Q: What does r²SCAN+rVV10 give for the etch step (*Ge)(*GeH)2Ge(OH) + H2O(g) + NH3(g) → (*GeH)2Ge(OH)2 + *GeH + NH3(g) (H2O breaking the Ge-Ge back bond, with NH3 as the proton's relay) on Ge(110), with one H on each top Ge atom (1.36 nm² cell) (remark: the saddle covers only a later part of the step)?
A: The lower limit of the transition-state imaginary vibrational frequency is 836 cm-1.